BiK₂Cs [P6₃mc, hexagonal] by r2SCAN+rVV10 -> energy of formation -0.5 eV/atom